{"formula": "monoclinic InN₆Sc₃Y₂", "sg": "Cm", "xc": "GGA-PBE", "direction-averaged hole mass mh (harmonic mean) [m_0]": 0.398}
{"formula": "rhombohedral NaOSbSe", "sg": "R3m", "xc": "WC", "direction-averaged hole mass mh (harmonic mean) [m_0]": 1.146}
{"formula": "In2GaAlP4", "sg": "R3m", "case": "+1.2% uniaxial strain along [11-20]", "xc": "vdW-DF2", "direction-averaged hole mass mh (harmonic mean) [m_0]": 0.192}
{"formula": "tetragonal AlBIn₂N₄", "sg": "I4̄", "xc": "GGA-PBEsol", "direction-averaged hole mass mh (harmonic mean) [m_0]": 1.066}
{"formula": "GeInSb3S7", "sg": "P3m1", "xc": "optB86b-vdW", "direction-averaged hole mass mh (harmonic mean) [m_0]": 0.805}
{"formula": "ZnSiN2", "sg": "R-3m", "xc": "PBE+D3(BJ)", "direction-averaged hole mass mh (harmonic mean) [m_0]": 0.681}
{"formula": "triclinic SSe₅", "sg": "P1", "case": "[001] axis strained uniaxially by -2%", "xc": "rev-vdW-DF2", "remark": "doubtful", "direction-averaged hole mass mh (harmonic mean) [m_0]": 0.269}
{"formula": "rhombohedral AlBi₂FeO₆", "sg": "R3", "xc": "DFT-LDA", "remark": "not the ground state; doubtful", "direction-averaged hole mass mh (harmonic mean) [m_0]": 4.313}
{"formula": "tetragonal BGaP₂", "sg": "P4̄m2", "xc": "r2SCAN meta-GGA", "direction-averaged hole mass mh (harmonic mean) [m_0]": 0.244}
{"formula": "rhombohedral Ge₇Si₆Sn", "sg": "R3", "case": "(0001) plane strained biaxially by -1.6%", "xc": "GFN1-xTB (tight binding)", "remark": "doubtful: the gap is so narrow that the bands may be inverted", "direction-averaged hole mass mh (harmonic mean) [m_0]": 0.205}
{"formula": "Sn4Se5S3", "sg": "Cm", "case": "-1% biaxial strain in the (010) plane", "xc": "LAK", "remark": "doubtful", "direction-averaged hole mass mh (harmonic mean) [m_0]": 0.731}
{"formula": "SnPtS2Se2", "case": "sheet, -1.2% biaxial strain in its plane", "xc": "GLLB-SC", "direction-averaged hole mass mh (harmonic mean) [m_0]": 0.435}